Computed values

SevenNet-0 (machine-learned potential) predicts that a substitutional gallium impurity at the zinc site in LaAuZnAs<sub>2</sub> [P3m1, No. 156] (site fraction 1/9) has an energy of substitution of 0.06 eV.
PBEsol gives W substituting for Si (4-fold site) in Pt2Si3 [P63/mmc] (1 in 18) an energy of substitution of 2.71 eV.
PBEsol predicts that Fe substituting for Co in U2Co2Al [P4/mbm] (1 in 12) has an energy of substitution of -0.05 eV.
LAK gives a substitutional germanium impurity at the nitrogen site (5-fold site) in CsLi<sub>2</sub>H<sub>6</sub>N<sub>3</sub> [Cmcm, No. 63] (site fraction 1/12) (remark: doubtful: it includes the strain energy of another functional's geometry) an energy of substitution of 2.42 eV.
PET-OMat-S (machine-learned potential) predicts that Pt substituting for Rh in KRhTe2 [R3m] (1 in 7) has an energy of substitution of 0.14 eV.
LDA predicts that a substitutional gallium impurity at the cadmium site (site 1 of 3) in Cd<sub>3</sub>Zn<sub>3</sub>Se<sub>2</sub>Te<sub>4</sub> [P3m1, No. 156] (site fraction 1/12) (remark: doubtful: it includes the strain energy of another functional's geometry) has an energy of substitution of 0.51 eV.
r2SCAN+D3(BJ) predicts that a substitutional vanadium impurity at the hafnium site in HfZr<sub>2</sub>S<sub>4</sub>Se<sub>2</sub> [P3m1, No. 156] (site fraction 1/4) has an energy of substitution of 2.84 eV.
r2SCAN gives a substitutional tin impurity at the indium site in In<sub>4</sub>PAs<sub>2</sub>Sb [I-42m, No. 121] (site fraction 1/16) an energy of substitution of 1.11 eV.
PBEsol gives La substituting for Y (next to 3 N) in Y8CN3 [R-3m] (1 in 32) an energy of substitution of 0.55 eV.
PBEsol predicts that a substitutional indium impurity at the lead site in zero-dimensional perovskite Cs<sub>4</sub>PbBr<sub>6</sub> (site fraction 1/4) has an energy of substitution of 0.90 eV.
rVV10 gives a substitutional antimony impurity at the platinum site in sudovikovite (PtSe<sub>2</sub>) (site fraction 1/9) an energy of substitution of 0.84 eV.
LDA gives a substitutional tin impurity at the arsenic site in ZrPt<sub>5</sub>As [P4/mmm, No. 123] (site fraction 1/4) (remark: doubtful: it includes the strain energy of another functional's geometry) an energy of substitution of -0.30 eV.